First-principles data

[r²SCAN] tetragonal MgCd (P4/mmm): mean density of states in a window of roughly ±0.2 eV centred on E_F = 0.312 states/eV per atom, average band velocity magnitude at E_F = 12.94 10⁵ m/s, Voigt–Reuss–Hill shear modulus = 11.22 GPa, VRH Young's modulus = 31.26 GPa, ΔE relative to Pmma = 14.25 meV/atom, Poisson's ratio (Hill) = 0.393
[r²SCAN] rhombohedral ScZrP2 (R-3m), -2.4% strain applied along the [0001] axis: mean density of states in a window of roughly ±0.2 eV centred on E_F = 0.359 states/eV per atom, average band velocity magnitude at E_F = 6.519 10⁵ m/s, energy relative to the unstrained structure = 4.870 meV/atom, uniaxial stress σ (positive in tension) = -3.457 GPa
[PBEsol] orthorhombic BaNiGa2 (Cmcm), sheared by +3.38% between the [001] and [010] axes: mean density of states in a window of roughly ±0.2 eV centred on E_F = 0.597 states/eV per atom, energy relative to the unstrained structure = 1.755 meV/atom, shearing stress (τ) = 0.798 GPa
[r²SCAN] rhombohedral Mg3VCo4 (R-3m): mean density of states in a window of roughly ±0.2 eV centred on E_F = 0.565 states/eV per atom
[r²SCAN+rVV10] Ni3Zn3Ga2 (Pmmm): mean density of states in a window of roughly ±0.2 eV centred on E_F = 0.426 states/eV per atom
[HSE06] D03 Fe3Si, -1.2% strain applied along the [001] axis: mean density of states in a window of roughly ±0.2 eV centred on E_F = 0.288 states/eV per atom, spin polarization near E_F = -18.65 %, largest atomic spin magnetic moment = 2.954 Bohr magnetons [experiment: unstrained Fe3Si (Cu2MnAl type, Fm-3m): ordered moment 2.15 μB (for Fe, Fe II site)]
[PBEsol] inverse Heusler Ti2FeGa (F-43m), +2.4% strain applied along the [111] axis: mean density of states in a window of roughly ±0.2 eV centred on E_F = 1.633 states/eV per atom, average band velocity magnitude at E_F = 1.487 10⁵ m/s, energy relative to the unstrained structure = 3.087 meV/atom, uniaxial stress σ (positive in tension) = 3.130 GPa
[rVV10] Ti2SiPTe2 (P-4m2): mean density of states in a window of roughly ±0.2 eV centred on E_F = 0.350 states/eV per atom, Voigt–Reuss–Hill shear modulus = 31.88 GPa, VRH Young's modulus = 79.37 GPa, C11 = 161.4 GPa, C12 = 37.02 GPa, C13 = 21.05 GPa